First-principles data

At the DFT (PBE) level, intermetallic WTaAl2 (space group P3m1) shows a density of states within about 0.4 eV of the Fermi energy of 0.691 states/eV per atom. At the DFT (PBE) level, Pb2Si2CGe3 (space group Cmm2) shows a density of states within about 0.4 eV of the Fermi energy of 0.097 states/eV per atom. According to DFT-LDA, Ge2BiGa3Se8 (space group C222) (constrained to the Ge2BiSb3Se8 lattice) (remark: doubtful) has a density of states within about 0.4 eV of the Fermi energy of 0.400 states/eV per atom. At the DFT (PBE) level, ordered NiPtGe0.5Si1.5 (space group Pm) (pressure: 10 GPa) shows a density of states within about 0.4 eV of the Fermi energy of 0.265 states/eV per atom. According to DFT-LDA, MnB2 (manganese boride) (space group P6/mmm) (pressure: 20 GPa) has a density of states within about 0.4 eV of the Fermi energy of 0.337 states/eV per atom and a largest atomic spin magnetic moment of 1.763 μB. When MnB2 (P6/mmm) at ambient pressure is measured, the ordered moment is 2.6 μB (for Mn, 77 K). According to DFT (PBE), B2 MnNi (space group Pm-3m) (under biaxial strain of +1.2% in the (110) plane) (remark: not the ground state) has a density of states within about 0.4 eV of the Fermi energy of 0.861 states/eV per atom, a largest atomic spin magnetic moment of 3.347 μB, an energy difference ΔE with respect to the unstrained lattice of 2.536 meV/atom and a ⟨σ∥⟩ (tension positive) of 2.973 GPa. At the DFT-LDA level, Mo2Re2SSe7 (space group P3m1) (at 6 GPa) shows a density of states within about 0.4 eV of the Fermi energy of 0.525 states/eV per atom. According to DFT-LDA, ordered TaW0.5Mo0.5Se4 (space group P3m1) (under biaxial strain of -1.5% in the (0001) plane) has a density of states within about 0.4 eV of the Fermi energy of 0.368 states/eV per atom. At the r²SCAN+D3(BJ) level, Ag3AlGa2S3Se3 (space group Cm) shows a density of states within about 0.4 eV of the Fermi energy of 0.457 states/eV per atom. According to DFT (PBEsol), WMo3Ru12 (space group Pmm2) (-3% uniaxial strain along [001]) has a density of states within about 0.4 eV of the Fermi energy of 0.933 states/eV per atom and a stress along the uniaxial loading direction (positive for tension) of -14.32 GPa. At the DFT-LDA level, ordered MoVS3.5Se0.5 (space group Pm) (uniaxial [001] strain of -2%) shows a density of states within about 0.4 eV of the Fermi energy of 0.409 states/eV per atom, a largest atomic spin magnetic moment of 0.000 μB and a spin polarization near the Fermi level of -15.85 %. According to revPBE, IrO2 (iridium oxide) (space group Pa-3) has a density of states within about 0.4 eV of the Fermi energy of 0.606 states/eV per atom, an arithmetic mean of the Voigt and Reuss shear moduli of 141.8 GPa, an aggregate Young's modulus Y (VRH) of 365.9 GPa, a second-order elastic constant C11 of 452.8 GPa, a second-order elastic constant C12 of 209.7 GPa and a second-order elastic constant C44 of 157.2 GPa. At the DFT (PBE) level, intermetallic NbRh2CuAl8 (space group Cmmm) shows a density of states within about 0.4 eV of the Fermi energy of 0.428 states/eV per atom. At the DFT (PBE) level, intermetallic Ru4PtCu4Al3 (space group Cm) shows a density of states within about 0.4 eV of the Fermi energy of 0.814 states/eV per atom, a spin polarization near the Fermi level of -2.96 % and a largest atomic spin magnetic moment of 0.274 μB. At the GFN1-xTB (tight binding) level, W3ReS8 (tungsten rhenium sulfide) (space group Pmm2) (uniaxial [001] strain of -1.2%) (remark: doubtful: it relaxed to a cell whose proportions differ from the given one's by over 8%) shows a density of states within about 0.4 eV of the Fermi energy of 0.201 states/eV per atom, an energy difference ΔE with respect to the unstrained lattice of 1.173 meV/atom and a stress along the uniaxial loading direction (positive for tension) of -1.755 GPa. At the optB86b-vdW level, TaNb2WC2 (tantalum niobium tungsten carbide) (space group P3m1) (P3m1 atomic arrangement with 10% mixed pairs) shows a density of states within about 0.4 eV of the Fermi energy of 0.433 states/eV per atom. According to DFT (PBE), Mn2FeTe3 (manganese iron telluride) (space group R32) (under biaxial strain of -0.75% in the (0001) plane) has a density of states within about 0.4 eV of the Fermi energy of 1.013 states/eV per atom, a spin polarization near the Fermi level of -39.65 %, a largest atomic spin magnetic moment of 3.608 μB, an energy difference ΔE with respect to the unstrained lattice of 0.562 meV/atom and a ⟨σ∥⟩ (tension positive) of -0.597 GPa. At the revPBE level, TaSi7C8 (space group R3m) shows a density of states within about 0.4 eV of the Fermi energy of 0.163 states/eV per atom. At the DFT-LDA level, Cu (space group Fm-3m) shows a density of states within about 0.4 eV of the Fermi energy of 0.317 states/eV per atom. At the DFT (r2SCAN) level, B2NAs (space group Pm) (+4.5% shear, axes [001] and [010]) shows a density of states within about 0.4 eV of the Fermi energy of 0.110 states/eV per atom, an energy difference ΔE with respect to the unstrained lattice of 9.854 meV/atom and a stress in shear of 6.888 GPa. According to DFT (PBE), m-Ni4B3 has a density of states within about 0.4 eV of the Fermi energy of 0.449 states/eV per atom. According to WC, ZrNb5CN5 (space group P3m1) (at 8 GPa) has a density of states within about 0.4 eV of the Fermi energy of 0.409 states/eV per atom. According to PBE+D3(BJ), Mo3VS8 (space group P-6m2) has a density of states within about 0.4 eV of the Fermi energy of 0.157 states/eV per atom, a spin polarization near the Fermi level of -22.10 % and a largest atomic spin magnetic moment of 0.726 μB. According to DFT (PBEsol), Pb2Si4CGe5 (space group P3m1) has a density of states within about 0.4 eV of the Fermi energy of 0.378 states/eV per atom. According to DFT (PBE), BaSb2 (barium antimonide) (space group Pa-3) has a density of states within about 0.4 eV of the Fermi energy of 1.311 states/eV per atom and a ΔE relative to P21/m of 472.9 meV/atom. At the MS2 level, AgCu3Ru2S6 (space group C2/m) shows a density of states within about 0.4 eV of the Fermi energy of 0.638 states/eV per atom. At the DFT (PBEsol) level, Cu2Ga2HfSnO8 (space group Imm2) (on the lattice of Cu2In2HfSnO8) shows a density of states within about 0.4 eV of the Fermi energy of 0.319 states/eV per atom, a spin polarization near the Fermi level of -33.03 % and a largest atomic spin magnetic moment of 0.182 μB. According to DFT-LDA, Pt3Si7 (platinum silicide) (space group Im-3m) has a density of states within about 0.4 eV of the Fermi energy of 0.300 states/eV per atom. At the optB88-vdW level, NbWS3Se (space group C2/m) (under biaxial strain of -1.5% in the (100) plane) (remark: doubtful) shows a density of states within about 0.4 eV of the Fermi energy of 0.476 states/eV per atom. At the DFT (PBE) level, CuCr2Se4 (copper chromium selenide) (space group Fd-3m) (uniaxial [001] strain of +0.8%) shows a density of states within about 0.4 eV of the Fermi energy of 0.329 states/eV per atom, a spin polarization near the Fermi level of 62.66 % and a largest atomic spin magnetic moment of 2.982 μB. Measurements on unstrained CuCr2Se4 (spinel, Fd-3m) find an ordered moment of 2.8079 μB (for Cr, 4.2 K, B site). At the DFT (r2SCAN) level, Y10Ge3Si3 (space group P-62m) (-2.25% uniaxial strain along [0001]) (remark: doubtful: the average over energy may be far from the value at the Fermi level itself, and can even change the other way) shows a density of states within about 0.4 eV of the Fermi energy of 0.546 states/eV per atom. According to DFT (r2SCAN), ordered Ta0.5Nb0.5C (space group Cm) (uniaxial [001] strain of -0.5%) has a density of states within about 0.4 eV of the Fermi energy of 0.316 states/eV per atom.